Calculated properties

crystal & symmetry & theory & result \\
\hline
C18H18Cu3N18Na2O6 & P-1 & r2SCAN+rVV10 & net magnetisation M of the isolated layer 3 μB per formula unit; out-of-plane distance between a layer's outermost nuclei 9.62 Å; bulk interlayer spacing 9.15 Å; nearest atom-pair distance across the interlayer gap 2.31 Å \\
NiMn2Te6 & P-31m & r2SCAN+rVV10 & net magnetisation M of the isolated layer 6.47 μB per formula unit; out-of-plane distance between a layer's outermost nuclei 3.06 Å; lattice strain on going from bulk to free-standing monolayer -4.0 %; bulk interlayer spacing 5.75 Å; nearest atom-pair distance across the interlayer gap 3.62 Å \\
Cr3TiTe8 & R-3m & r2SCAN+rVV10 & net magnetisation M of the isolated layer 7.66 μB per formula unit; out-of-plane distance between a layer's outermost nuclei 3.42 Å; lattice strain on going from bulk to free-standing monolayer -1.9 %; bulk interlayer spacing 6.64 Å; nearest atom-pair distance across the interlayer gap 3.95 Å \\
BaCaNiGa & R3m & r2SCAN+rVV10 & net magnetisation M of the isolated layer 0.37 μB per formula unit; out-of-plane distance between a layer's outermost nuclei 3.86 Å; bulk interlayer spacing 7.99 Å; nearest atom-pair distance across the interlayer gap 4.55 Å \\